At the WC level, InY3N4 [Pm-3m] (remark: doubtful: it includes the strain energy of another functional's geometry) shows an E_mix (ref. YN and InN, both Fm-3m) of 30.10 meV per atom.